4H-ZnS in P63mc, -0.75% biaxial strain in the (0001) plane | hybrid DFT (HSE06) | calculated smallest direct gap 3.215 eV [experimental value: unstrained ZnS (4H, P63mc): band gap = 3.85 eV]